Computed values

MgMnV2O6 (P1); r²SCAN; magnetization M 0.70 μ_B/atom
tetragonal NaMn2P2 (I4/mmm, tetragonal); r²SCAN; magnetization M 0.00 μ_B/atom